1. Ag₂MgO₄Si (No. 82): r2SCAN+rVV10 net magnetic moment μ 0.0 μB/atom